Calculated properties

We ran LDA on the (110) Bi₄Y₅Se surface [I4/m, #87] (20.6 Å slab) and found that its electron work function is 3.75 eV.
As measured, LiYF4 (I41/a) has a = 5.175, c = 10.74 Å (scheelite type) and a density of 3.99 g/cm³ (tetragonal, single crystal, undoped). When scheelite lithium yttrium fluoride is calculated with HSE06, the unit-cell parameter a is 5.176 Å, the c lattice constant is 10.74 Å, the theoretical density is 3.965 g/cm³, the average nearest-neighbor distance ⟨d_NN⟩ is 1.957 Å and the minimum interatomic distance is 1.900 Å.